Calculations on interstitial C (Cᵢ) in NiAl₃ in Pnma, #62 with LAK + defect scattering theory (remark: not checked against measurements) yield an average residual resistivity per at.% over crystal directions, dilute limit of 36.7 μΩ cm per at.%.